* La2Si2O7 glass, one Ne atom, lowest-energy site in one cell, centered 2.39 Å from the nearest atom of the pristine glass, shortest contact Ne–O 2.57 Å: r2SCAN on r2SCAN+rVV10 geometries (remark: not checked against measurements; a learned potential made the glass) solution energy (from the free gas, negative if bound) 0.26 eV
* vanadium aluminum carbide in P6_3/mmc, Pd-for-C substitution: PBEsol on r2SCAN geometries (remark: not checked against measurements) solution energy (against bulk Pd and diamond) 5.92 eV
* Ti2AlN in P6_3/mmc, Pt at an interstitial site: PBEsol on r2SCAN geometries (remark: not checked against measurements) solution energy (against bulk Pt) 0.36 eV
* titanium disilicide in Cmcm, P at an interstitial site, preferred site, P from PH3 with H2 evolution: RPBE on rescaled r2SCAN geometries (remark: not checked against measurements; the lowest interstitial has a host atom off its site, which may take a high barrier to reach; in the undisturbed crystal it would dissolve less, bind to vacancies more strongly and perhaps move faster) solution energy (without zero-point energy) 4.35 eV, solution energy (with zero-point energy from r2SCAN) 4.18 eV
* Mo interstitial in a-MgSiO3, charge q = +4, E_F − E_VBM = E_g/2, mean of the per-cell minimum-energy sites: DD-PBE0 on r2SCAN geometries (remark: not checked against measurements; a learned potential made the glass) solution energy (against a free Mo atom) -2.23 eV
* SnO2 glass, one triplet O2 molecule, lowest-energy interstitial site of one cell, centre 2.67 Å from the nearest pristine host atom, shortest nonbonded contact O···O 2.63 Å: r2SCAN+rVV10 (remark: not checked against measurements; a learned potential made the glass; the search can miss sites where the gas takes an electron or reacts) solution energy (from the free gas, negative if bound) -0.18 eV, zero-point correction to the solution energy 0.04 eV
* amorphous TiSi2O6, one NO molecule, at one cell's lowest site, centred 2.49 Å from the nearest atom of the undisturbed glass, closest contact N to Ti 2.73 Å: rev-vdW-DF2 on r2SCAN+rVV10 geometries (remark: not checked against measurements; a learned potential made the glass; bonds of the glass change; the search can miss sites where the gas takes an electron or reacts; counted from a lower form of the glass) solution energy (from the free gas, negative if bound) -0.30 eV
* ZrC in Fm-3m, Na on Zr's site, rich limits set by the pure elements or spontaneous vacancies, ignoring other compounds: r2SCAN (remark: not checked against measurements) solution energy (Zr-rich, Na from bulk Na) 6.20 eV, solution energy (C-rich, Na from bulk Na) 5.06 eV